orthorhombic AuSr2Ge (Amm2) | r2SCAN meta-GGA | D_calc 6.223 g cm⁻³ | mean NN distance 2.924 Å | a-axis length 4.611 Å | cell parameter along the b axis 4.735 Å | unit-cell parameter c 10.87 Å | average distance from the Au site to its 2 nearest neighbors 2.631 Å
SrCaAuSb (F-43m), +1.5% uniaxial strain along [100] | DD-r2SCANH | calculated minimum direct energy gap 0.898 eV
orthorhombic MoTiGe2Si2 (Amm2), +1% [001] uniaxial strain | HSE06 hybrid DFT | mean atomic volume 14.5 Å3/atom
rhombohedral IrAgS2 (R3m) | MVS | calculated minimum direct energy gap 1.367 eV
trigonal In2Au2MgCa (P-3m1), cell parameters taken from SrMgAu2In2 | DFT (PBEsol) | wavenumber of the lowest-lying optical phonon at the Brillouin zone centre (negative if imaginary) 26.32 cm^-1
orthorhombic InAu4Lu (Cmmm) | optB86b-vdW | electronic density of states near the Fermi level (within about 0.2 eV) 0.332 states/eV per atom
orthorhombic Hg2CdSTe2 (C222) | HISS | calculated energy gap 0.00 eV
rock-salt MgSe (Fm-3m), -3% uniaxial strain along [111], other dimensions held | HSE06 hybrid DFT | calculated minimum direct energy gap 3.611 eV | strain energy per atom 7.790 meV atom⁻¹ | uniaxial stress (tension positive) -4.110 GPa [measured: unstrained MgSe (zincblende, F-43m): band gap 4.0 eV]